Computed values

crystal, space group, functional, inverse range of the screening [Å⁻¹]
Tl2HgCd3Te5, "Pm, monoclinic", a fit to the RPA's screening (on r2SCAN's bands), 1.12
monoclinic InVO4, C2/m, a fit to the RPA's screening (on r2SCAN's bands), 1.34
Ag2SeO3, P21/c, a fit to the RPA's screening (on r2SCAN's bands), 1.41
zinc-blende GaP, "F-43m, cubic", a fit to the RPA's screening (on r2SCAN's bands), 1.24